Relaxed structures from a DFT study of In on Ga's site at the P core of the 30° Shockley partial in GaP (F-43m)

They can include metastable forms and reference structures, such as a clean host or a free molecule. Learned potentials proposed many of the starting structures, and made any amorphous part.

The defect in the dipole's cell (Ga287InP288, charge +2), relaxed in r2SCAN:
576
Lattice="20.6184 -18.908 0.9328 19.5518 18.908 -0.8187 0 0 15.4207" pbc="T T T"
P 12.015 9.045 -0.342
Ga 27.62 9.825 -0.279
P 16.534 5.894 -0.174
Ga 25.431 6.681 -0.184
P 18.738 9.032 -0.159
P 25.408 9.032 -0.198
Ga 14.259 9.823 -0.23
Ga 20.964 9.814 -0.151
P 14.282 12.193 -0.211
P 21.068 2.74 -0.057
Ga 16.598 3.536 -0.107
Ga 23.277 3.532 -0.075
P 23.22 5.888 -0.138
Ga 18.763 6.673 -0.141
P 20.965 12.174 -0.124
Ga 16.526 12.968 -0.138
Ga 23.185 12.957 -0.149
P 16.585 15.332 -0.063
P 23.206 15.316 -0.081
Ga 14.653 0.39 0.041
Ga 18.829 16.132 -0.034
P 18.976 -0.402 0.071
Ga 21.188 0.384 0.058
Ga 12.504 -2.836 0.265
Ga 25.816 -2.763 0.257
P 28.164 -6.681 0.399
Ga 10.316 -6.063 0.447
P 10.347 -3.751 0.45
P 30.426 -3.472 0.421
Ga 30.404 -5.865 0.495
P 8.069 -6.744 0.567
Ga 5.858 -2.791 0.684
Ga 32.694 -2.712 0.811
P 5.877 -0.411 0.803
Ga 3.735 0.424 0.908
P 39.618 -0.406 1.035
Ga 37.416 0.401 1.088
P 4.053 2.77 1.146
P 32.844 -0.353 1.182
Ga 6.325 3.539 1.213
P 6.382 5.901 1.317
Ga 33.163 3.623 1.435
P 33.203 5.963 1.472
Ga 8.634 6.661 1.499
P 9.126 -0.651 1.601
P 10.966 2.841 1.596
P 30.952 2.894 1.621
Ga 28.747 6.748 1.627
P 28.742 9.085 1.635
Ga 10.893 9.847 1.563
Ga 13.226 3.562 1.727
P 13.174 5.916 1.659
P 26.554 5.91 1.736
Ga 15.41 6.688 1.738
P 15.39 9.048 1.711
Ga 24.293 9.81 1.739
P 17.724 2.743 1.846
Ga 26.595 3.554 1.808
P 19.882 5.886 1.797
Ga 22.103 6.67 1.79
P 22.075 9.027 1.774
Ga 17.624 9.823 1.765
P 17.637 12.185 1.792
P 24.286 12.163 1.763
Ga 19.867 12.969 1.813
P 28.882 -0.397 1.936
P 24.398 2.747 1.858
Ga 19.945 3.529 1.86
P 19.914 15.33 1.887
Ga 22.142 16.129 1.874
P 15.656 -0.402 2.041
P 22.317 -0.408 1.995
Ga 17.869 0.389 2.001
Ga 24.514 0.39 1.979
P 18.008 -16.143 2.105
Ga 20.236 -15.343 2.077
P 20.234 -3.547 2.116
Ga 15.782 -2.76 2.139
Ga 22.454 -2.765 2.124
In 11.346 0.399 2.061
P 20.297 -12.984 2.158
Ga 15.871 -12.174 2.216
Ga 22.53 -12.2 2.171
P 15.871 -9.824 2.242
P 22.55 -9.838 2.202
Ga 24.785 -9.06 2.248
Ga 18.093 -9.042 2.202
P 18.069 -6.686 2.189
P 24.776 -6.696 2.227
Ga 20.292 -5.905 2.177
P 13.576 -3.562 2.228
P 26.968 -3.545 2.217
Ga 30.932 0.634 2.234
Ga 13.616 -5.92 2.264
Ga 27.01 -5.91 2.299
Ga 9.175 -2.919 2.303
Ga 29.194 -2.727 2.265
P 29.277 -9.866 2.395
Ga 11.419 -9.067 2.371
P 11.406 -6.721 2.398
P 31.533 -6.677 2.451
Ga 6.948 -5.974 2.509
Ga 33.784 -5.921 2.641
P 6.959 -3.627 2.56
Ga 7.172 0.383 2.619
P 33.84 -3.553 2.715
Ga 36.105 -2.781 2.807
P 2.722 -0.41 2.846
Ga 0.528 0.403 2.894
P 36.329 -0.419 3
Ga 34.146 0.376 3.077
P 7.492 2.702 3.128
P 34.252 2.76 3.306
Ga 32.098 6.736 3.419
Ga 9.762 3.473 3.481
P 9.764 5.856 3.469
P 29.86 6.027 3.544
P 12.015 9.04 3.516
Ga 29.879 3.709 3.558
Ga 12.011 6.66 3.565
Ga 14.258 9.819 3.628
Ga 27.628 9.84 3.581
P 14.28 12.188 3.646
P 14.347 2.736 3.702
P 27.728 2.762 3.716
P 16.528 5.888 3.683
P 23.227 5.892 3.718
Ga 18.759 6.671 3.717
Ga 25.438 6.689 3.668
P 18.738 9.033 3.697
P 25.414 9.043 3.658
Ga 20.966 9.818 3.705
P 20.975 12.18 3.732
Ga 16.523 12.964 3.722
Ga 23.2 12.968 3.708
P 21.075 2.743 3.799
Ga 16.585 3.527 3.752
Ga 23.283 3.535 3.779
P 16.578 15.327 3.801
P 23.249 15.332 3.774
Ga 18.817 16.126 3.828
P 19.012 -0.403 3.926
P 25.612 -0.407 3.933
Ga 21.215 0.387 3.915
Ga 27.799 0.384 3.875
P 21.331 -16.14 3.997
Ga 16.911 -15.339 4.049
Ga 23.572 -15.342 4.013
Ga 19.119 -2.76 4.036
Ga 14.521 0.387 3.968
P 16.967 -12.98 4.124
P 23.641 -12.983 4.101
Ga 19.191 -12.192 4.093
P 19.202 -9.832 4.125
Ga 21.431 -9.05 4.127
P 21.413 -6.69 4.112
Ga 16.958 -5.906 4.119
Ga 23.643 -5.913 4.139
P 23.588 -3.553 4.072
P 16.907 -3.55 4.063
Ga 25.812 -2.761 4.109
Ga 25.884 -12.205 4.168
P 25.915 -9.837 4.189
Ga 14.765 -9.047 4.181
P 14.743 -6.697 4.176
P 28.17 -6.673 4.249
Ga 12.459 -2.814 4.171
P 12.317 -0.474 4.195
P 12.549 -9.837 4.264
Ga 28.157 -9.053 4.297
Ga 10.26 -5.9 4.315
Ga 30.409 -5.848 4.339
P 10.223 -3.512 4.325
P 30.44 -3.452 4.25
P 8.06 -6.718 4.427
Ga 5.93 -2.798 4.535
Ga 32.731 -2.746 4.644
P 6.171 -0.429 4.631
Ga 3.926 0.394 4.744
Ga 31.015 0.63 4.733
P 39.586 -0.413 4.911
P 33.065 -0.415 5.019
Ga 37.401 0.403 4.961
P 4.085 2.756 4.993
Ga 6.344 3.527 5.053
P 6.391 5.895 5.162
Ga 33.195 3.629 5.252
P 33.216 5.968 5.321
P 31.001 2.877 5.425
Ga 8.636 6.669 5.356
Ga 10.892 9.851 5.416
P 10.942 2.662 5.498
P 13.149 5.87 5.519
Ga 28.748 6.749 5.489
P 28.743 9.085 5.497
Ga 13.191 3.5 5.599
Ga 26.6 3.554 5.625
P 26.556 5.91 5.589
Ga 15.39 6.663 5.594
Ga 22.105 6.673 5.643
P 15.38 9.03 5.567
P 22.076 9.029 5.629
Ga 17.617 9.813 5.621
Ga 24.295 9.811 5.594
P 17.635 12.177 5.648
P 24.287 12.165 5.625
P 17.731 2.745 5.698
P 24.403 2.748 5.714
Ga 19.949 3.532 5.712
P 19.885 5.889 5.651
Ga 19.867 12.966 5.667
P 19.918 15.329 5.738
Ga 22.147 16.133 5.719
P 29.086 -0.341 5.773
Ga 17.901 0.392 5.836
Ga 24.524 0.392 5.848
Ga 20.233 -15.339 5.933
P 15.706 -0.41 5.861
P 22.323 -0.405 5.869
P 18.005 -16.14 5.958
P 20.296 -12.98 6.012
Ga 22.528 -12.19 6.027
P 18.072 -6.684 6.05
Ga 20.295 -5.903 6.035
P 20.239 -3.545 5.978
Ga 15.792 -2.769 5.984
Ga 22.459 -2.763 5.982
Ga 15.88 -12.17 6.065
P 15.876 -9.82 6.101
P 22.553 -9.83 6.057
Ga 24.79 -9.051 6.105
Ga 18.097 -9.04 6.059
P 24.787 -6.685 6.08
Ga 13.627 -5.941 6.114
Ga 27.023 -5.895 6.149
P 13.594 -3.592 6.071
P 26.997 -3.524 6.062
Ga 29.228 -2.69 6.095
Ga 11.184 0.364 6.106
Ga 11.419 -9.071 6.19
P 11.41 -6.728 6.19
P 29.277 -9.861 6.251
P 31.531 -6.673 6.302
Ga 6.95 -5.973 6.38
Ga 9.161 -2.89 6.376
Ga 33.785 -5.931 6.501
P 6.951 -3.626 6.455
P 33.839 -3.564 6.577
P 2.751 -0.403 6.646
Ga 36.1 -2.78 6.671
Ga 0.549 0.404 6.716
Ga 7.082 0.406 6.679
P 36.313 -0.414 6.888
Ga 34.144 0.434 6.929
P 7.459 2.734 7.005
P 9.155 -0.6 7.073
P 34.261 2.79 7.154
Ga 9.755 3.459 7.341
Ga 29.882 3.635 7.349
P 9.763 5.843 7.316
Ga 32.1 6.747 7.261
P 29.882 5.974 7.388
Ga 12.007 6.658 7.417
P 12.013 9.038 7.368
Ga 27.621 9.827 7.44
P 16.532 5.894 7.538
Ga 25.434 6.682 7.52
P 25.41 9.033 7.513
Ga 14.258 9.814 7.484
P 14.283 12.185 7.504
P 14.374 2.737 7.558
P 27.721 2.784 7.563
Ga 16.597 3.537 7.604
Ga 23.281 3.535 7.629
P 23.222 5.89 7.574
Ga 18.761 6.674 7.57
P 18.737 9.033 7.553
Ga 20.963 9.815 7.56
P 20.966 12.175 7.589
Ga 16.526 12.964 7.578
Ga 23.187 12.959 7.564
P 23.209 15.317 7.633
Ga 27.897 0.438 7.659
P 21.072 2.742 7.654
P 16.585 15.33 7.658
Ga 18.831 16.129 7.684
P 21.338 -16.14 7.846
P 18.99 -0.401 7.794
P 25.701 -0.397 7.772
Ga 14.636 0.394 7.779
Ga 21.2 0.386 7.778
Ga 16.93 -15.332 7.905
Ga 23.58 -15.345 7.859
P 23.643 -12.985 7.949
Ga 19.197 -12.188 7.949
P 16.897 -3.546 7.925
P 23.609 -3.542 7.925
Ga 19.113 -2.758 7.893
P 12.483 -0.448 7.894
P 16.973 -12.976 7.978
Ga 25.888 -12.214 8.017
P 19.209 -9.829 7.98
P 25.915 -9.843 8.042
Ga 14.759 -9.048 8.039
Ga 21.437 -9.045 7.982
P 14.735 -6.697 8.041
P 21.424 -6.685 7.967
Ga 16.952 -5.904 7.977
Ga 23.654 -5.905 7.992
Ga 12.498 -2.815 8.001
Ga 25.838 -2.756 7.955
P 12.532 -9.814 8.118
P 28.166 -6.675 8.105
P 30.422 -3.466 8.103
Ga 28.156 -9.057 8.153
Ga 10.317 -6.06 8.162
Ga 30.405 -5.864 8.195
P 10.348 -3.746 8.169
P 8.071 -6.742 8.283
Ga 5.862 -2.792 8.396
Ga 32.695 -2.782 8.489
P 5.903 -0.415 8.527
Ga 3.754 0.422 8.631
P 32.962 -0.407 8.807
P 39.625 -0.409 8.766
Ga 37.427 0.402 8.819
P 4.056 2.769 8.859
Ga 6.328 3.537 8.924
P 6.382 5.9 9.027
Ga 33.221 3.641 9.104
Ga 30.98 0.641 9.219
P 33.213 5.973 9.169
Ga 8.637 6.653 9.21
P 9.211 -0.606 9.335
P 10.983 2.692 9.332
P 30.993 2.921 9.303
Ga 28.76 6.725 9.332
P 28.749 9.068 9.349
Ga 10.891 9.842 9.271
Ga 13.212 3.524 9.444
P 13.16 5.886 9.37
P 26.559 5.912 9.443
P 15.383 9.036 9.425
Ga 24.295 9.814 9.448
Ga 26.594 3.561 9.485
P 19.882 5.888 9.506
Ga 15.398 6.672 9.45
Ga 22.102 6.674 9.498
P 22.077 9.03 9.484
Ga 17.619 9.816 9.477
P 17.634 12.179 9.506
P 24.293 12.169 9.474
Ga 19.866 12.965 9.526
P 17.725 2.745 9.556
P 24.405 2.747 9.563
Ga 19.946 3.531 9.568
P 19.914 15.327 9.602
Ga 22.143 16.128 9.587
P 22.352 -0.404 9.705
P 28.994 -0.388 9.693
Ga 11.303 0.37 9.724
Ga 17.871 0.391 9.713
Ga 24.559 0.394 9.679
P 18.013 -16.14 9.817
Ga 20.242 -15.341 9.789
P 20.247 -3.544 9.827
Ga 22.469 -2.762 9.832
P 15.662 -0.403 9.755
P 20.299 -12.982 9.868
Ga 15.885 -12.173 9.919
Ga 22.532 -12.196 9.881
P 22.553 -9.833 9.912
Ga 18.1 -9.041 9.911
P 18.077 -6.685 9.9
P 24.785 -6.687 9.936
Ga 20.3 -5.903 9.887
P 13.58 -3.568 9.941
P 26.992 -3.53 9.924
Ga 15.784 -2.761 9.851
P 15.878 -9.826 9.951
Ga 24.789 -9.054 9.958
Ga 13.618 -5.926 9.976
Ga 27.021 -5.903 10.007
Ga 9.189 -2.894 10.02
Ga 29.237 -2.754 9.98
P 29.276 -9.872 10.104
Ga 11.421 -9.072 10.078
P 11.408 -6.727 10.108
P 31.528 -6.68 10.158
Ga 6.955 -5.962 10.222
P 6.972 -3.611 10.271
Ga 7.207 0.388 10.338
Ga 33.78 -5.931 10.354
P 33.825 -3.556 10.428
Ga 36.09 -2.783 10.52
P 2.723 -0.411 10.562
Ga 0.529 0.403 10.616
P 36.263 -0.409 10.717
Ga 34.093 0.455 10.776
P 7.496 2.707 10.84
P 34.25 2.803 11.018
Ga 32.108 6.724 11.125
Ga 9.777 3.441 11.184
P 9.771 5.832 11.168
P 12.013 9.036 11.225
Ga 29.847 3.649 11.259
P 29.879 5.977 11.251
Ga 12.01 6.654 11.272
Ga 14.255 9.819 11.34
Ga 27.63 9.836 11.288
P 14.35 2.737 11.415
P 27.697 2.783 11.43
P 16.526 5.886 11.394
P 23.226 5.893 11.425
Ga 18.758 6.67 11.426
Ga 25.436 6.69 11.375
P 18.738 9.031 11.407
P 25.415 9.042 11.366
Ga 20.965 9.817 11.415
P 14.274 12.192 11.362
P 20.977 12.179 11.442
Ga 16.518 12.966 11.432
Ga 23.202 12.968 11.417
P 21.076 2.743 11.504
Ga 16.587 3.526 11.463
Ga 23.282 3.538 11.482
P 16.567 15.332 11.512
P 23.252 15.332 11.484
Ga 18.81 16.127 11.538
P 19.022 -0.405 11.626
P 25.663 -0.406 11.641
Ga 14.478 0.387 11.649
Ga 21.221 0.388 11.613
Ga 27.838 0.444 11.594
P 21.331 -16.14 11.711
Ga 23.572 -15.342 11.725
Ga 19.123 -2.762 11.743
Ga 16.932 -15.33 11.762
P 16.967 -12.974 11.836
P 23.639 -12.983 11.812
Ga 19.195 -12.188 11.804
P 19.205 -9.829 11.837
Ga 21.434 -9.047 11.837
P 21.419 -6.687 11.823
Ga 16.961 -5.91 11.828
Ga 23.65 -5.91 11.85
P 16.911 -3.553 11.771
P 23.602 -3.547 11.783
Ga 25.831 -2.766 11.821
P 12.232 -0.423 11.752
Ga 25.881 -12.206 11.876
P 25.912 -9.838 11.898
Ga 14.766 -9.058 11.889
P 14.747 -6.709 11.882
Ga 12.443 -2.777 11.853
P 12.548 -9.848 11.972
Ga 28.154 -9.057 12.003
P 28.163 -6.678 11.961
Ga 10.262 -5.905 12.024
P 10.224 -3.517 12.036
P 30.423 -3.48 11.98
P 8.062 -6.721 12.136
Ga 30.405 -5.877 12.057
Ga 5.932 -2.793 12.245
P 6.173 -0.424 12.335
Ga 32.693 -2.775 12.355
Ga 3.929 0.395 12.451
P 39.55 -0.409 12.618
P 32.938 -0.399 12.679
Ga 37.356 0.407 12.679
P 4.085 2.757 12.703
Ga 6.342 3.529 12.763
P 6.391 5.897 12.869
Ga 33.211 3.639 12.987
P 33.208 5.972 13.042
Ga 8.637 6.67 13.049
Ga 10.893 9.847 13.126
Ga 30.961 0.641 13.163
P 10.938 2.671 13.211
P 30.982 2.923 13.185
P 13.149 5.871 13.229
Ga 28.752 6.731 13.196
P 28.745 9.071 13.198
Ga 13.191 3.501 13.309
P 26.551 5.915 13.298
Ga 15.391 6.664 13.305
P 15.38 9.03 13.277
P 22.076 9.027 13.338
Ga 17.617 9.813 13.33
Ga 24.294 9.809 13.304
P 24.286 12.162 13.334
P 17.732 2.745 13.407
P 24.39 2.746 13.419
Ga 19.95 3.531 13.421
Ga 26.577 3.566 13.362
P 19.885 5.888 13.359
Ga 22.104 6.671 13.353
P 17.634 12.177 13.355
Ga 19.866 12.965 13.375
P 19.917 15.328 13.444
Ga 22.145 16.133 13.425
P 15.699 -0.409 13.534
Ga 17.895 0.39 13.524
Ga 24.512 0.391 13.544
Ga 20.229 -15.339 13.647
P 22.315 -0.409 13.563
P 28.969 -0.396 13.565
P 17.996 -16.139 13.677
P 20.292 -12.981 13.725
Ga 22.525 -12.192 13.738
Ga 20.294 -5.905 13.745
P 13.588 -3.59 13.747
P 20.237 -3.547 13.686
Ga 15.787 -2.767 13.685
Ga 22.457 -2.765 13.69
Ga 11.166 0.357 13.744
Ga 15.88 -12.171 13.782
P 15.872 -9.822 13.813
P 22.55 -9.832 13.768
Ga 24.787 -9.055 13.816
Ga 18.095 -9.042 13.77
P 18.07 -6.686 13.76
P 24.782 -6.689 13.794
Ga 13.625 -5.94 13.807
P 26.985 -3.537 13.787
Ga 11.42 -9.079 13.9
P 11.41 -6.735 13.897
Ga 27.018 -5.909 13.867
Ga 29.228 -2.762 13.854
P 29.276 -9.861 13.953
P 31.529 -6.677 14.019
Ga 6.948 -5.974 14.087
Ga 9.153 -2.895 14.079
Ga 33.776 -5.914 14.214
P 6.945 -3.629 14.164
P 33.815 -3.539 14.3
P 2.739 -0.403 14.342
Ga 36.081 -2.775 14.38
Ga 0.539 0.404 14.413
Ga 7.073 0.407 14.383
P 36.229 -0.404 14.591
Ga 34.037 0.441 14.717
P 7.455 2.738 14.713
P 9.139 -0.608 14.763
P 34.236 2.795 14.893
Ga 9.738 3.501 15.026
P 9.758 5.874 15.013
Ga 32.091 6.744 14.993
P 29.867 5.981 15.108
Ga 12.01 6.668 15.125
Ga 29.847 3.645 15.156
P 14.373 2.737 15.267
P 27.689 2.779 15.281
Ga 27.797 0.432 15.448
P 12.523 -0.488 15.47
P 25.624 -0.407 15.48
P 21.336 -16.141 15.555
Ga 16.914 -15.335 15.625
Ga 23.578 -15.345 15.567
P 23.592 -3.552 15.637
P 16.889 -3.545 15.63
Ga 19.106 -2.759 15.6
P 16.963 -12.978 15.695
P 23.642 -12.985 15.658
Ga 19.19 -12.192 15.663
Ga 25.888 -12.215 15.726
P 19.203 -9.833 15.692
Ga 21.432 -9.051 15.694
P 14.728 -6.691 15.744
P 21.415 -6.691 15.679
Ga 16.947 -5.903 15.686
Ga 23.645 -5.913 15.706
P 12.528 -9.816 15.831
P 25.914 -9.845 15.753
Ga 14.753 -9.044 15.75
Ga 28.155 -9.061 15.861
